Compound	Symmetry	Case	Functional	Remark	Result
CClI₃ → CClI₂ + I (gas phase)	-	-	ωB97M-V//ωB97X-D3(BJ)	not checked against measurements	bond dissociation energy at 0 K 1.54 eV
isolated Si⁰–Sr⁰ atom pair	-	lowest electronic state found, positive if the Sr end is positive	scalar-relativistic r²SCAN	-	dipole moment (0.2 Å apart) 1.19 D; dipole moment (0.25 Å apart) 1.24 D; dipole moment (0.3 Å apart) 1.11 D; dipole moment (0.35 Å apart) 1.39 D; dipole moment (0.4 Å apart) 1.75 D; dipole moment (0.45 Å apart) 1.88 D
RhAl/Hf₀.₅Zr₀.₅O₂/RhAl capacitor (polar Pca2_1 (001) film, (110) electrodes, short-circuited)	-	8 cation planes thick, ordered alloy, CsCl-type RhAl strained to fit the film, abrupt single-domain model, polarization counted from cubic fluorite, polarized from bottom to top, with one O moved from the film's outermost layer into the electrode at the top interface, one per 79 Å², neutral cell, planes counted from the interface that the polarization points away from	r²SCAN+rVV10	not checked against measurements; an electrode reconstructed; the defect is spread over several sites	density of states at the Fermi level in cation plane 7 0.0056 per eV per cation; density of states at the Fermi level in cation plane 8 0.089 per eV per cation
interstitial H near the interface of amorphous HfO2 on amorphous InGaZnO4	-	5.6 Å into the amorphous HfO2 from interface 2, bonded to 1 O at charge +1, bonded to 2 Hf at charge -1	HSE06	one site in one model; one charge is only metastable; this method missed its lab check; includes rebonding	mass-weighted displacement ΔQ between the charge states (+1/-1) 15.3 amu^½ Å
Ge solute atom at the [1-10]-axis Σ3 symmetric tilt CSL boundary on the (112) plane of bcc Mo	-	one solute atom per 0.73 nm²	PBEsol	the same calculation in r2SCAN missed its lab check	segregation energy from a substitutional site in bulk Mo (negative if bound) (most stable site) -0.22 eV
HCl-mediated Si–N bond cleavage in the SiF₃-N(SiH₃)₂ cluster model of SiN_x in water	-	3 further explicit waters, etchant at 1 mol/L, its parts already together, an alternative to the lowest path found, associative path	ωB97M-V/C-PCM//B3LYP-D4	this method missed its lab check; ωB97M-V's Si-N barriers are far below those from measured etch rates	Gibbs energy barrier at 25 °C (largest rise from the reactants or any minimum reached first) 65.4 kJ/mol
Ir	Fm-3m	under a constant hydrostatic pressure of 8 GPa, in tension along [100], other stresses relaxed, stress and strain counted from the hydrostatic state	RPBE	past the first instability in r2SCAN	true tensile stress (at 27.5% tensile strain) 51.1 GPa; true tensile stress (at 30% tensile strain) 50.6 GPa; true tensile stress (at 32.5% tensile strain) 49.6 GPa
RuF5 adsorbed on Ru/Si-terminated CsCl-type RuSi(110)	-	-	RPBE//rev-vdW-DF2	the same calculation in rev-vdW-DF2 missed its lab check; some starts fell apart, so it may be short-lived	adsorption energy (negative if bound) -3.16 eV; formation energy (against Ru(s), HF(g) and H2(g)) 1.00 eV
antipolar o-Hf₀.₅Zr₀.₅O₂ (Pbca) with Ti substituted at 6.25% of the cation sites	-	stress-free, one quasi-random Hf15Zr15Ti2O64 cell	LDA	not checked against measurements	energy relative to the polar Pca21 phase -14.1 meV per formula unit
InGaZnO4	P2/m	S on O's site, with its cations ordered, on the O site with 2 Ga + 2 Zn neighbours at a mean 2.03 Å, net spin 0 μB at charge +2 and 1 μB at charge +1, in a metastable form at charge +2	HSE06	one charge is never the lowest (negative U); a lower electronic state was found; such values missed their lab check	relaxation energy (charge +2, from the geometry of charge +1) 1.75 eV
amorphous SiO2 with 4.1 OH per nm²	-	reaction O-H* + AlMe3 → O-AlMe2* + CH4 (AlMe3 = trimethylaluminium) at a full inhibitor layer of bis(dimethylamino)dimethylsilane (bound by SiMe2(NMe2)2 + H* → SiC4H12N* + C2H7N; 2.1 per nm²), 1.45 nm² cell, gas at 10 Pa	transition-state theory on optB88-vdW//r²SCAN+rVV10	not checked against measurements; one patch of a glass that a learned potential made; the slab has a lower form; with estimated vibrations	Arrhenius activation energy of the reaction from the adsorbed state (250 °C) 1.20 eV; log10 of the rate constant of the reaction from the adsorbed state in s⁻¹ (250 °C) 1.5; log10 of the reverse rate constant in s⁻¹ (250 °C) -5.1; log10 of the reaction probability per collision (250 °C) -5.5
amorphous Al2O3 with 7.2 OH per nm²	-	reaction [C2H3O2]* + Mo(cht)(CO)3 → [C2H3O2]Mo(cht)(CO)2* + CO (Mo(cht)(CO)3 = tricarbonyl(cycloheptatriene)molybdenum) at a full inhibitor layer of acetic acid (bound by AcOH + OH* → C2H3O2* + H2O; 5.4 per nm²), 1.11 nm² cell	HSE06-D3(BJ)//r²SCAN+rVV10	not checked against measurements; one patch of a glass that a learned potential made; the reference layer relaxed to a lower form; the slab has a lower form	reaction energy (from the separated reactants to the adsorbed products) 0.53 eV; reaction energy (from the separated reactants to the separated products) 0.78 eV
gas-phase electron-impact dissociative ionization SI + e⁻ → S⁺ + I + 2e⁻	-	-	PBE0-D3(BJ)//ωB97X-D3(BJ)	not checked against measurements	thermochemical threshold energy at 0 K 12.74 eV
reaction MoOCl4* + Si* → MoOCl3* + SiCl* on Si-terminated tetragonal MoSi2(112) precovered with 16.9 Si per nm²	-	1.24 nm² cell	harmonic transition-state theory on optB88-vdW//rev-vdW-DF2	the same calculation in rev-vdW-DF2 missed its lab check on clean surfaces' barriers; the surface itself rearranges; the layer rearranges into a lower form than its reference; the layer has a lower arrangement that the search missed; the barrier may be too high, as the path starts above the reactants' lowest state; the barrier may be too low, as DFT didn't follow the whole path; DFT didn't follow the whole path; may be too fast, as any rise to the separated fragments isn't counted	log10 of the forward rate constant in s⁻¹ (200 °C, per site at unit coverages) 0.3; log10 of the forward rate constant in s⁻¹ (300 °C, per site at unit coverages) 2.5; log10 of the forward rate constant in s⁻¹ (400 °C, per site at unit coverages) 4.0
perovskite SrTiO3 with 6 Ba for Sr in 8 formula units	-	one quasi-random cell, stress-free, space group Cm, pseudocubic axes a ≤ b ≤ c	LDA	not checked against measurements; omits the quantum motion that keeps real SrTiO3 non-polar; includes local shifts around the defects	mean polar displacement of Ti along a 0.055 Å; mean polar displacement of Ti along b 0.067 Å; mean polar displacement of Ti along c 0.067 Å
4H-SiC	P6₃mc	substitutional As on the C site (As_C), 4H polytype, hexagonal (h) C site, charge +1, no free-carrier scattering, averaged over directions	r²SCAN + T-matrix and Boltzmann transport	this method missed its lab check on dopants that give free carriers; the defect's scattering is probably a little low	threshold defect concentration (lowering the lattice thermal conductivity at 300 K by 10%) 2.9e+18 cm⁻³; threshold defect concentration (lowering the lattice thermal conductivity at 300 K by 50%) 6.5e+19 cm⁻³
AlN	-	substitutional P on the Al site (P_Al), charge +2, no free-carrier scattering, 1e20 defects/cm³	HSE06 (partly with r²SCAN force constants) + T-matrix and Boltzmann transport	the same calculation in r2SCAN missed its lab check on dopants that give free carriers; the defect's scattering is probably a little low	mean phonon-defect scattering rate from the force-constant change alone (2 THz) 0.045 ns⁻¹; mean phonon-defect scattering rate from the force-constant change alone (3 THz) 0.31 ns⁻¹; mean phonon-defect scattering rate from the force-constant change alone (4 THz) 1.3 ns⁻¹; mean phonon-defect scattering rate from the force-constant change alone (6 THz) 11 ns⁻¹; mean phonon-defect scattering rate from the force-constant change alone (8 THz) 57 ns⁻¹; mean phonon-defect scattering rate from the force-constant change alone (12 THz) 70 ns⁻¹
isolated Nb⁰–Lu⁰ atom pair	-	lowest electronic state found, head-on collision, by centre-of-mass energy	scalar-relativistic Hartree-Fock	not checked against measurements	distance of closest approach (at 3 eV) 2.020 Å; distance of closest approach (at 10 eV) 1.725 Å; distance of closest approach (at 30 eV) 1.455 Å; distance of closest approach (at 100 eV) 1.170 Å; distance of closest approach (at 300 eV) 0.934 Å; distance of closest approach (at 1000 eV) 0.696 Å
amorphous HfO2 with 6.7 OH per nm²	-	reaction O-[C6H11]* + MoO2Cl2 → O-MoOCl2(O[C6H11])* at a full inhibitor layer of 3-hexyne (bound by hexyne + H* → C6H11*; 2.5 per nm²), 1.19 nm² cell, gas at 10 Pa	transition-state theory on HSE06-D3(BJ)//r²SCAN+rVV10	not checked against measurements; from a constrained structure, not a true saddle; one patch of a glass that a learned potential made; with estimated vibrations	log10 of the net rate per site in s⁻¹, ignoring competing reactions (250 °C) -13.4; log10 of the net rate per site in s⁻¹, ignoring competing reactions (400 °C) -10.6; log10 of the net rate per site in s⁻¹, ignoring competing reactions (550 °C) -8.8
Ru (0001), bare	-	tetrakis(tert-butoxo)hafnium adsorbed on a full inhibitor layer of 3-hexyne (bound by hexyne → C6H9* + ½ H2; 3.2 per nm²), less one molecule per cell,, 1.57 nm² cell, gas at 10 Pa	transition-state theory on rev-vdW-DF2//r²SCAN+rVV10	not checked against measurements; with estimated vibrations	log10 of the equilibrium fractional coverage by the intact molecule, ignoring reactions (250 °C) -10.8
GaN	-	Ga self-interstitial (Gaᵢ), in its lowest form at each charge	HSE06	not checked against measurements	change in formation energy at a hydrostatic volume change of -1.5% (charge +2, Fermi level at the valence band top) 337 meV; change in formation energy at a hydrostatic volume change of +1.5% (charge +2, Fermi level at the valence band top) -327 meV; change in formation energy at +2% biaxial strain in the (001) plane (charge +2, Fermi level at the valence band top) -369 meV; change in formation energy at -1% strain under uniaxial stress along [100] in the most favourable orientation (charge +2, Fermi level at the valence band top) 184 meV; change in formation energy at +1% strain under uniaxial stress along [100] in the most favourable orientation (charge +2, Fermi level at the valence band top) -37 meV
Si	-	C–C defect pair (C_Si–Cᵢ), charge 0, spin 1, about D2d symmetry, nucleus: Si with 4 Si at 2.35 to 2.36 Å, 9.24 Å from the atom with the most spin, mean of 8 alike	HSE06	the isotropic part lacks core polarization	principal ²⁹Si hyperfine value (smallest in size) -2.88 MHz; principal ²⁹Si hyperfine value (middle in size) -2.98 MHz; principal ²⁹Si hyperfine value (largest in size) -3.23 MHz
reaction Ta((CH3)3CN)(N(CH3)2)3(g) + 2 SiH3N(CH3)2(g) → TaSi2(s) + CH3C(CH2)CH3(g) + 4 CH3NCH2(g) + 2 HCN(g) + 15/2 H2(g)	-	-	CCSD(T) with measured sublimation enthalpies and rev-vdW-DF2's formation energy of the solid	-	reaction enthalpy at 298 K 7.69 eV
the gas-phase silylation Ni(acac)2 + Si2H6 → Ni(SiH3)(acac) + SiH3OC(CH3)(CHC(CH3)(O))	-	acac: acetylacetonate	ωB97X-D3(BJ)	-	Ni-Si distance (new bond in the first product) 2.33 Å; Ni-Si Mayer bond order (new bond in the first product) 0.97; Hirshfeld charge on the Ni in the first product 0.29 e
gaseous Ru(allyl)Br(CO)⁻	-	doublet, anion of: (allyl)bromo(carbonyl)ruthenium	ωB97X-D3(BJ)	-	zero-point energy 2.148 eV
CH₃CH₂CH₂CH₃ adspecies on the Al termination of Al₃Ti(110)	-	-	optB88-vdW//rev-vdW-DF2	the same calculation in rev-vdW-DF2 missed its lab check on binding energies	harmonic free energy of adsorption at 10 Pa (200 °C) 0.68 eV; harmonic free energy of adsorption at 10 Pa (300 °C) 0.91 eV; harmonic free energy of adsorption at 10 Pa (400 °C) 1.12 eV
dissociation of aqueous [Ge(C₂O₄)(OH)₂(H₂O)₂] into H⁺ and [Ge(C₂O₄)(OH)₃(H₂O)]⁻	-	ligand, in any protonation state: oxalate	PBE0-D3(BJ)/SMD//B3LYP-D4 with no outer waters and a literature proton hydration energy	the same calculation in ωB97M-V/SMD missed its lab check; the method's mean absolute error on like measurements is 4.1 log units	pKa at 25 °C -2.0
(001)-oriented polar orthorhombic Hf₀.₅Zr₀.₅O₂ (space group Pca2_1) between short-circuited (110)-oriented tungsten electrodes	-	8 cation planes thick, ordered alloy, bcc W strained to fit the film, abrupt single-domain model, polarization counted from cubic fluorite, with 1/2 O removed and 1/2 F added for each outermost cation at its top interface, polarized away from the top interface	LDA on r²SCAN+rVV10 geometries	the same calculation in HSE06 missed its lab check	electron barrier (interface that the polarization points away from) 1.09 eV; electron barrier (interface that the polarization points toward) 1.55 eV; hole barrier (interface that the polarization points away from) 2.91 eV; hole barrier (interface that the polarization points toward) 2.45 eV
a shorted capacitor of polar (Pca21) Hf0.5Zr0.5O2 (001) between Ti-ended TiN(111) electrodes	-	8 cation planes thick, ordered alloy, rock-salt TiN strained to fit the film, abrupt single-domain model, polarization counted from cubic fluorite, with 1 O removed for each outermost cation at its top interface	r²SCAN+rVV10	not checked against measurements; a band edge is near the Fermi level in r2SCAN+rVV10, so carriers may spill into the film	difference between the polarities in the two interfaces' mean electron barrier (polarized up minus down) -0.31 eV
an isolated pair of neutral N and Si atoms	-	lowest electronic state found, head-on collision, by centre-of-mass energy	scalar-relativistic r²SCAN	not checked against measurements; the basis may hold a barely bound electron too tightly	distance of closest approach (at 3000 eV) 0.1746 Å
amorphous 3:2:1 indium-gallium-zinc oxide	-	In atom (bonded to 5 O and 1 H; to 6 O without the defect; 1.79 Å from the defect) at an O vacancy holding one H (charge -1; as H on metal; the missing O was bonded to 2 In and 2 Ga; nearest metals In at 2.0 Å, In at 2.3 Å, Ga at 2.3 Å, Ga at 2.3 Å and In at 2.9 Å)	LAK on r²SCAN geometries	such values missed their lab check, which had only other elements; a learned potential made the glass; it may ionize in a larger cell; metals trap two of the electrons, and in HSE06 such forms are almost never as stable as charge +1	quadrupole coupling C_Q of ¹¹⁵In -160 MHz
surface step CH₂CH(CH)O* + O* → CH₂CH(C)O* + OH* on the (211) face of rhodium	-	-	harmonic transition-state theory on r²SCAN+rVV10//rev-vdW-DF2	the same calculation in rev-vdW-DF2 missed its lab check on barriers; the slab's lower magnetic state isn't used	log10 of the forward rate constant in s⁻¹ (200 °C, per site at unit coverages) 0.0; log10 of the forward rate constant in s⁻¹ (300 °C, per site at unit coverages) 2.2; log10 of the forward rate constant in s⁻¹ (400 °C, per site at unit coverages) 3.8; log10 of the backward rate constant in s⁻¹ (300 °C, per site at unit coverages) -3.4